## Zr₂Ti₂Si₃Ge in Pm, No. 6
PBEsol results
minimum first-shell distance around Ti: 2.563 Å
distance from Ti to its farthest first-shell neighbor: 2.827 Å

## ordered Hf₀.₂₅Ti₀.₇₅Si in Pm, No. 6
r2SCAN results
minimum first-shell distance around Ti: 2.564 Å
distance from Ti to its farthest first-shell neighbor: 2.825 Å

## Ti₃CuAl₂ in P2/m, No. 10
PBE results
minimum first-shell distance around Ti: 2.727 Å
distance from Ti to its farthest first-shell neighbor: 2.861 Å

## TiSiN₂O in Cc, No. 9
PBEsol results
minimum first-shell distance around Ti: 1.810 Å
distance from Ti to its farthest first-shell neighbor: 1.925 Å

## Hf₃ZrTi₂N₆ in Pm, No. 6
PBE results
minimum first-shell distance around Ti: 2.170 Å
distance from Ti to its farthest first-shell neighbor: 2.259 Å

## WTiO₄ in P2₁/c, No. 14
PBE results
minimum first-shell distance around Ti: 2.015 Å
distance from Ti to its farthest first-shell neighbor: 2.044 Å

## ordered Hf₀.₂₅Ti₀.₇₅O₂ in P2/m, No. 10
PBE results
minimum first-shell distance around Ti: 1.977 Å
distance from Ti to its farthest first-shell neighbor: 1.991 Å

## Ti2W2Cu in Cm
PBEsol results
minimum first-shell distance around Ti: 2.667 Å
distance from Ti to its farthest first-shell neighbor: 3.235 Å

## Nb2TiRe in P2/m
PBEsol results
minimum first-shell distance around Ti: 2.699 Å
distance from Ti to its farthest first-shell neighbor: 3.205 Å

## Hf₂TiIrSi₄ in Pm, No. 6
r2SCAN results
minimum first-shell distance around Ti: 2.598 Å
distance from Ti to its farthest first-shell neighbor: 2.811 Å

## HfTiI8 in P2
PBE+D3(BJ) results
minimum first-shell distance around Ti: 2.579 Å
distance from Ti to its farthest first-shell neighbor: 2.950 Å

## TiIrSi₂ in P2₁/m, No. 11
PBEsol results
minimum first-shell distance around Ti: 2.430 Å
distance from Ti to its farthest first-shell neighbor: 2.655 Å

## TiIr2PtSi4 in Pm
r2SCAN results
minimum first-shell distance around Ti: 2.579 Å
distance from Ti to its farthest first-shell neighbor: 2.665 Å

## Ti7IrSi8 in Pm
PBEsol results
minimum first-shell distance around Ti: 2.501 Å
distance from Ti to its farthest first-shell neighbor: 2.730 Å

## Na₂TiO₃ in C2/c, No. 15
PBEsol results
minimum first-shell distance around Ti: 1.972 Å
distance from Ti to its farthest first-shell neighbor: 2.011 Å

## TiPtSi₂ in Pm, No. 6
PBEsol results
minimum first-shell distance around Ti: 2.520 Å
distance from Ti to its farthest first-shell neighbor: 3.028 Å

## ordered Zr₀.₂₅Ti₀.₇₅Si in Pm, No. 6
PBEsol results
minimum first-shell distance around Ti: 2.548 Å
distance from Ti to its farthest first-shell neighbor: 2.833 Å

## HfTi₂C₃ in C2/m, No. 12
PBE results
minimum first-shell distance around Ti: 2.148 Å
distance from Ti to its farthest first-shell neighbor: 2.245 Å

## TiPt3SSe7 in Pm
r2SCAN+D3(BJ) results
minimum first-shell distance around Ti: 2.323 Å
distance from Ti to its farthest first-shell neighbor: 2.729 Å

## ordered Hf₀.₇₅Ti₀.₂₅O₂ in P2/m, No. 10
PBE results
minimum first-shell distance around Ti: 1.968 Å
distance from Ti to its farthest first-shell neighbor: 2.029 Å

## TiMoS₄ in P2/m, No. 10
PBE+D3(BJ) results
minimum first-shell distance around Ti: 2.401 Å
distance from Ti to its farthest first-shell neighbor: 2.406 Å

## Ti₄MoN₅ in C2/m, No. 12
PBEsol results
minimum first-shell distance around Ti: 2.057 Å
distance from Ti to its farthest first-shell neighbor: 2.158 Å

## TiSnTe₄ in P2/m, No. 10
PBE+D3(BJ) results
minimum first-shell distance around Ti: 2.749 Å
distance from Ti to its farthest first-shell neighbor: 2.770 Å

## TiSnS₄ in Pc, No. 7
PBEsol results
minimum first-shell distance around Ti: 2.382 Å
distance from Ti to its farthest first-shell neighbor: 2.665 Å

## MgZn2-type TiZn₂, (0001)-plane biaxial strain: +3%
PBEsol results
remark: doubtful
minimum first-shell distance around Ti: 2.846 Å

## Ti₂VCN₂ in C2/m, No. 12
PBEsol results
minimum first-shell distance around Ti: 2.081 Å
distance from Ti to its farthest first-shell neighbor: 2.117 Å

## Ti2Si2N4SO in Cm
PBE results
minimum first-shell distance around Ti: 1.869 Å
distance from Ti to its farthest first-shell neighbor: 2.261 Å

## Hf₂ZrTiO₈ in Pm, No. 6
PBEsol results
minimum first-shell distance around Ti: 1.944 Å
distance from Ti to its farthest first-shell neighbor: 2.291 Å

## TiNb₂N₃ in C2/m, No. 12
PBEsol results
minimum first-shell distance around Ti: 2.096 Å
distance from Ti to its farthest first-shell neighbor: 2.131 Å

## HfZr₂TiO₈ in Pm, No. 6
PBEsol results
minimum first-shell distance around Ti: 1.935 Å
distance from Ti to its farthest first-shell neighbor: 2.302 Å

## ZrTiPd₂Si₄ in Pm, No. 6
r2SCAN results
minimum first-shell distance around Ti: 2.587 Å
distance from Ti to its farthest first-shell neighbor: 2.723 Å

## ordered Hf₀.₅Ti₀.₅O₂ in C2/m, No. 12
PBEsol results
minimum first-shell distance around Ti: 1.929 Å
distance from Ti to its farthest first-shell neighbor: 1.981 Å